DFT results

* indium sesquitelluride [#11]: SevenNet-0 (machine-learned potential) lowest optical phonon at the zone centre (negative if imaginary) 19.55 cm⁻¹
* FrRb2Ag3As2 [R-3m], on the lattice of FrRb2Ag3Sb2: B1WC computed band gap 1.9 eV